* monoclinic LaGa₃ (space group C2/m), Al_{Ga} (site 3 of 3), 1/24 substitution: GGA-PBEsol substitutional energy 0.22 eV
* Sr2Au2Sb (space group Immm): BLYP DOS near EF (about ±0.2 eV) 0.385 states/eV per atom
* AgSnSb (space group F-43m), neutral H interstitial, 24-atom cell, from the pure elements: TM defect formation enthalpy ΔHf 0.94 eV
* tetragonal TaIrCoAl (space group P4mm), neutral Va_{Al}, 32-atom supercell: r²SCAN+rVV10 DOS near EF (about ±0.4 eV) 0.662 states/eV per atom
* Mg₅Y, (101)-oriented film, ~13 Å thick ({301} of the parent tetragonal lattice), outermost Mg replaced by Cd: MGGAC work function 3.78 eV
* Na2RuF6 (space group P-31m), Rb substituting for Na, 1 in 6: BEEF-vdW (remark: doubtful: it includes the strain energy of another functional's geometry) substitutional energy 0.40 eV
* Ni5SiSe2, sheet: HSE work function 4.95 eV
* monoclinic CoVO₄ (space group C2/m), (001) facet, t_film = 17.8 Å: HSE calculated Eg 2.57 eV
* hexagonal Ti₅Ge₃ (space group P6₃/mcm), Na_{Ti} (8-fold site), 1/20 substitution: r²SCAN substitutional energy 2.84 eV
* cubic Cu₃AsS₄ (space group P-43m), Co_{Cu}, 1/12 substitution: BEEF-vdW (remark: doubtful) total magnetization of the cell 2.216 μB
* monoclinic Ag₂HgGeSe₃Te (space group Cm), (010) facet, t_film = 4.2 Å: HSE conduction band minimum below the vacuum level 3.72 eV
* orthorhombic Ba₅Au₂Ga (space group Fmmm), Li_{Au}, 1/8 substitution: HSE (remark: doubtful: it includes the strain energy of another functional's geometry) substitutional energy 1.59 eV
* tetragonal Lu₂Ni₂In (space group P4/mbm), (100) facet, t_film = 3.6 Å: HSE (remark: doubtful: it includes the strain energy of another functional's geometry) specific surface energy 1.34 J/m2
* hexagonal LuPtP (space group P-6m2), (11-20) facet, t_film = 4.1 Å: r²SCAN DOS near EF (about ±0.2 eV) 0.414 states/eV per atom
* CaRuO4 (space group I41), neutral Cu interstitial, 24-atom cell: HSE calculated largest gap near EF 1.323 eV, calculated energy gap between occupied and unoccupied states 1.323 eV, total magnetization of the cell 1 μB, maximum local spin moment 0.983 μB
* tetragonal Sr₂RhAuN (space group P4/mmm): GAM DOS near EF (about ±0.4 eV) 0.436 states/eV per atom
* TaIr3Al2 (space group P4/mmm), Ni substituting for Al, 1 in 8: r²SCAN substitutional energy 2.46 eV
* CsRb2Ag3BiSb (space group R3m): r²SCAN volume per atom 35.5 Å³/atom
* TiSSe, N substituting for S in a sheet, 1 in 12: DFT-LDA (remark: doubtful) work function 5.80 eV
* monoclinic YNiZn₃ (space group P2₁/m), (010) facet, t_film = 8.0 Å: HSE12s work function 3.68 eV
* rhombohedral Nb₂Ta₃Al (space group R-3m): SCAN (remark: doubtful: it includes the strain energy of another functional's geometry) ΔHf -0.01 eV atom⁻¹
* MnPt6Zn5 (space group Cmmm), (010) surface, 12.0 Å film: HSE (remark: not the ground state) calculated Eg 0.00 eV
* orthorhombic BaMg₂Ti₂O₇ (space group Cmm2): r²SCAN ΔHf -3.22 eV atom⁻¹
* orthorhombic Y₃ZrAs₄ (space group Cmmm), Bi_{As} (next to 4 Y and 2 Zr), 1/16 substitution: MS0 DOS near EF (about ±0.4 eV) 0.252 states/eV per atom
* tetragonal UMn₄P₂ (space group P4₂/mnm): HSE DOS near EF (about ±0.4 eV) 0.504 states/eV per atom
* Sc2CrC2 (space group C2/m), Mn substituting for Cr, 1 in 6: HSE DOS near EF (about ±0.4 eV) 0.420 states/eV per atom
* AgAuAl2O4 (space group P-6m2): SevenNet-l3i5 (machine-learned potential) C44 21.95 GPa, VRH Poisson's ratio 0.343
* Mg3ZnAl (space group C2/m), (100) surface, 10.4 Å film: GGA-PBEsol work function 3.44 eV
* fergusonite GdNbO₄, (010) facet, t_film = 5.5 Å: GGA-PBEsol conduction band minimum below the vacuum level 4.27 eV
* tetragonal Co₄CuGa₅ (space group P4/mmm): GGA-PBEsol C13 153.8 GPa, C33 216.8 GPa, C44 104.8 GPa, maximum local spin moment 0.307 μB, VRH Poisson's ratio 0.329, longitudinal wave velocity of the polycrystalline aggregate 5.394 km/s
* orthorhombic Ba₂Ga₃Si (space group Fmmm), As_{Si}, 1/4 substitution: GAM DOS near EF (about ±0.4 eV) 0.519 states/eV per atom
* tetragonal BaSr₂Zn (space group P4mm): HISS DOS near EF (about ±0.4 eV) 0.875 states/eV per atom